When ScBr₃ (R3̄) is calculated with evGW@r²SCAN, the calculated VBM–CBM gap is 6.64 eV. Experiment gives it an optical gap of 3.5 eV (p to d band edge, approximate, optical absorption).

We ran HSE06 on Na₂SrGeBr₆ (R3) and found that its calculated VBM–CBM gap is 4.50 eV.

We ran HISS on Y₃RuAl₃Sn₂ (P6̄2m) (in the Sc₃RuAl₃Sn₂ lattice) and found that its calculated VBM–CBM gap is 0.00 eV.

We ran HSE06 on Ti₂PtNiGe₂ (R3m) and found that its calculated VBM–CBM gap is 1.16 eV.